First-principles data

r2SCAN ΔSCF on r2SCAN+rVV10 geometries gives a surface Ti atom (bonded to 5 N, and to Cl of the adsorbate; 0.1 Å below the adsorbate-free surface's top heavy atom; one of 2 alike) beside intact adsorbed SiMe2Cl2 on clean TiN(100) surface (adsorbed at an areal density of 0.86/nm²) (remark: its lab check passed, but had no case like this; partly dissociated, with a bond stretched by over 18%; at best metastable, as a reacted form is lower) a binding energy offset of the titanium 2p3/2 photoemission peak from the substrate's own peak of 0.08 eV, an initial-state Ti 2p3/2 chemical shift referenced to the substrate signal of 0.18 eV and a Ti 2p3/2 XPS shift due to final-state effects, measured from the substrate's own peak of -0.10 eV.

PBEsol ΔSCF on r2SCAN+rVV10 geometries gives a Ti atom (in C4H12O4Ti; bonded to 4 O, and to Cl of the surface) of reacted Ti(OMe)4 (turned into C4H12ClO4Ti (with Cl from the slab, on Si)) on (2×1)-reconstructed Si(100) surface with each dimer atom capped by one Cl (adsorbed at an areal density of 0.85/nm²) (remark: not checked against measurements; other products may be lower; less sure, as electrons probably drifted into a level that the hole pulls down; less sure for a transition metal in a compound) a core-level Ti 2p3/2 binding-energy shift (relative to Ti bonded to 4 O in gaseous Ti(OMe)4) of 0.01 eV.

HSE06 ΔSCF on r2SCAN+rVV10 geometries gives a surface Ti atom (bonded to 5 O, and to I of the adsorbate; 0.8 Å below the adsorbate-free surface's top heavy atom; one of 2 alike) beside intact adsorbed SiH2I2 on pristine anatase TiO$_2$(101) (adsorbed at an areal density of 0.86/nm²) (remark: its lab check passed, but had no case like this; at best metastable, as a reacted form is lower; less sure for a transition metal in a compound) a binding energy offset of the titanium 2p3/2 photoemission peak from the substrate's own peak of -0.21 eV.

r2SCAN ΔSCF on r2SCAN+rVV10 geometries gives a surface Ti atom (bonded to 8 Si, and to C and Ru of the adsorbate; level with the adsorbate-free surface's top heavy atom; one of 2 alike) beside intact adsorbed RuCp2 on bare TiSi$_2$ (001) substrate (C54 phase) (adsorbed at an areal density of 0.64/nm²) (remark: its lab check passed, but had no case like this; the thin slab distorts; the surface is metastable, as it has a lower form; partly dissociated, with a bond stretched by over 18%; a bond of the surface opens) a binding energy offset of the titanium 2p3/2 photoemission peak from the substrate's own peak of 0.64 eV, an initial-state Ti 2p3/2 chemical shift referenced to the substrate signal of 0.89 eV and a Ti 2p3/2 XPS shift due to final-state effects, measured from the substrate's own peak of -0.25 eV.